We ran r²SCAN+rVV10 on the band of the bend of OH bonded to Si (mixed with the Si-O stretch of OH bonded to Si; motion of the slab's own bonds; the 3rd highest in wavenumber of 3 such; one mode per cell) at the reacting site after the step O-H* + HfCp(NMe2)3 → O-Hf(C5H5)(NMe2)2* + HNMe2 on α-cristobalite SiO2(101) with a single-silanol density of 4.9 nm⁻² (1.6 nm² cell) (remark: the product may have lower forms) and found that its weight of the assigned motion in the band is 53 %.